{"compound": "AsCdInS(112̄0) slab", "space_group": "No. 160", "system": "12.7 Å slab", "method": "DFT-HSE06", "calculated smallest direct gap [eV]": 1.665}
{"compound": "AlCuRh₁₄", "space_group": "No. 123", "system": "neutral vacant rhodium site (VRh) (site 5 of 5), 32-atom supercell, referenced to the pure elements", "method": "SevenNet-l3i5 (machine-learned potential)", "ΔEf [eV]": 1.2}